Within PET-OMat-S (machine-learned potential), ScGaN2 in P4/mmm (on the lattice of ScAlN2) is found to have a GH of 152.0 GPa, an isotropic Young's modulus in the Voigt–Reuss–Hill (VRH) scheme of 375.8 GPa, an elastic constant C11 of 465.6 GPa, an elastic constant C12 of 109.0 GPa, an elastic constant C13 of 143.3 GPa and an elastic constant C33 of 417.1 GPa.

Within SevenNet-l3i5 (machine-learned potential), CdF3GeH3 in No. 47 is found to have a cell volume per atom of 16 Å³ per atom.